Calculated properties

| Crystal | Case | Functional | Remark | Enthalpy of mixing from the two-dimensional end members Ga2SeS and Ga2TeS of the same structure type [meV/atom] |
|---|---|---|---|---|
| Ga4TeSeS2 | sheet | LDA | doubtful: the cell and its end members may not have kept one structure | -0.092 |